DFT results

With GGA-PBEsol, we obtain for the (100) surface plane of PdPtSi2 (Pmn2_1) (7.1 Å film) a density of states within about 0.2 eV of the Fermi level of 0.381 states/eV per atom.

Calculations on a slab cut parallel to the (10-10) plane of Pd (about 9 Å thick, with Ru for the outermost Pd) with DFT-LDA yield a density of states within about 0.2 eV of the Fermi level of 1.857 states/eV per atom.

With r²SCAN, we obtain for the (010) surface plane of Si4TiW (Amm2) (8.4 Å film) a density of states within about 0.2 eV of the Fermi level of 0.533 states/eV per atom.

Calculations on the (11-20) surface of layered LiMoO2 (R-3m) (4.1 Å film) with GGA-PBE yield a density of states within about 0.2 eV of the Fermi level of 0.494 states/eV per atom.

Calculations on the (10-10) surface plane of Al2Si (P-3m1) (12.3 Å film) with PBE+D3 yield a density of states within about 0.2 eV of the Fermi level of 0.457 states/eV per atom.

With GGA-PBEsol, we obtain for a slab cut parallel to the (11-20) plane of Bi (about 12 Å thick) (remark: doubtful) a density of states within about 0.2 eV of the Fermi level of 0.125 states/eV per atom.

With DFT-LDA, we obtain for a 2D sheet of MoSeTe (P2_1/m) (2 layers) a density of states within about 0.2 eV of the Fermi level of 0.310 states/eV per atom.

With PBE+D3(BJ), we obtain for a sheet of 3R-NbSe2 (R3m) (1 layer) a density of states within about 0.2 eV of the Fermi level of 0.885 states/eV per atom.

With DFT-LDA, we obtain for a 2D sheet of 1T-PtSe2 (P-3m1) (5 layers) a density of states within about 0.2 eV of the Fermi level of 0.215 states/eV per atom.

Calculations on the (100) surface plane of GeSn (Fmmm) (8.2 Å film) with DFT-LDA (remark: doubtful) yield a density of states within about 0.2 eV of the Fermi level of 0.510 states/eV per atom.

Calculations on the (010) surface plane of O4VW (Cmmm) (13.7 Å film) with GGA-PBE yield a density of states within about 0.2 eV of the Fermi level of 0.469 states/eV per atom, a spin polarisation near the Fermi level of 48.80 % and a largest spin moment on one atom of 1.734 μB.

With GGA-PBEsol, we obtain for Ge3MoSi3W2 (Cm) a density of states within about 0.2 eV of the Fermi level of 0.157 states/eV per atom.

Calculations on the (001) surface plane of AgAu2Sn (Cmcm) (9.9 Å film) with GGA-PBEsol (remark: doubtful) yield a density of states within about 0.2 eV of the Fermi level of 0.348 states/eV per atom.

Calculations on the (100) surface plane of NiSi2Ti (Pmn2_1) (7.6 Å film) with GGA-PBE yield a density of states within about 0.2 eV of the Fermi level of 0.447 states/eV per atom.

With GGA-PBEsol, we obtain for the (11-20) surface plane of CSi9 (R3m) (7.4 Å film) (remark: doubtful) a density of states within about 0.2 eV of the Fermi level of 0.189 states/eV per atom.

Calculations on the (11-20) surface of InGaBi2 (R-3m) (4.3 Å film) with GGA-PBE (remark: doubtful) yield a density of states within about 0.2 eV of the Fermi level of 0.430 states/eV per atom.

Calculations on the (010) surface plane of O4TiV (Cmmm) (13.0 Å film) with BLYP yield a density of states within about 0.2 eV of the Fermi level of 0.358 states/eV per atom, a spin polarisation near the Fermi level of 99.95 % and a largest spin moment on one atom of 1.069 μB.

Calculations on the (100) surface plane of C2NbTa (C2/m) (11.1 Å film) with r²SCAN yield a density of states within about 0.2 eV of the Fermi level of 0.272 states/eV per atom.

With GGA-PBEsol, we obtain for the (11-20) surface plane of MnNiTe2 (R-3m) (7.6 Å film) a density of states within about 0.2 eV of the Fermi level of 0.718 states/eV per atom, a spin polarisation near the Fermi level of 16.34 % and a largest spin moment on one atom of 3.992 μB.

With GGA-PBE, we obtain for the (001) surface of PtBiTe (P213) (10.1 Å film) a density of states within about 0.2 eV of the Fermi level of 0.428 states/eV per atom.

With AM05, we obtain for the (10-10) surface plane of AlCu (R-3m) (4.8 Å film) a density of states within about 0.2 eV of the Fermi level of 0.370 states/eV per atom.

Calculations on the (11-20) surface plane of BPTa2 (R-3m) (6.7 Å film) with GGA-PBE yield a density of states within about 0.2 eV of the Fermi level of 0.500 states/eV per atom.

With GGA-PBE, we obtain for the (10-10) surface plane of CNZr2 (R-3m) (5.7 Å film) a density of states within about 0.2 eV of the Fermi level of 0.618 states/eV per atom.

Calculations on HMoNTi (R3m) with DFT-LDA yield a density of states within about 0.2 eV of the Fermi level of 0.466 states/eV per atom and a mean Fermi velocity of 3.630 10⁵ m/s.

With GGA-PBEsol, we obtain for the (010) surface plane of NbO4Ti (Cmmm) (6.8 Å film) a density of states within about 0.2 eV of the Fermi level of 0.686 states/eV per atom.

With PBE+D3(BJ), we obtain for dhcp Al a density of states within about 0.2 eV of the Fermi level of 0.393 states/eV per atom and a mean Fermi velocity of 12.97 10⁵ m/s.

With GGA-PBE, we obtain for the (100) surface plane of Ag2NiSn (P4/nmm) (4.2 Å film) a density of states within about 0.2 eV of the Fermi level of 0.639 states/eV per atom.

Calculations on HfS2Se2Sn (P2/m) with r2SCAN+rVV10 yield a density of states within about 0.2 eV of the Fermi level of 0.096 states/eV per atom.

With GGA-PBE, we obtain for the (110) surface plane of CsCl-type RuSi (4.2 Å film) (remark: doubtful) a density of states within about 0.2 eV of the Fermi level of 0.783 states/eV per atom.

Calculations on the (11-20) surface plane of alpha-B2Mo (6.0 Å film) with GGA-PBEsol yield a density of states within about 0.2 eV of the Fermi level of 0.533 states/eV per atom.

Calculations on the (100) surface plane of TiAl3-type Pt3V (5.8 Å film) with GGA-PBE yield a density of states within about 0.2 eV of the Fermi level of 1.166 states/eV per atom, a spin polarisation near the Fermi level of 48.37 % and a largest spin moment on one atom of 1.982 μB.

With GGA-PBEsol, we obtain for GaInNSb (R3m) a density of states within about 0.2 eV of the Fermi level of 0.212 states/eV per atom.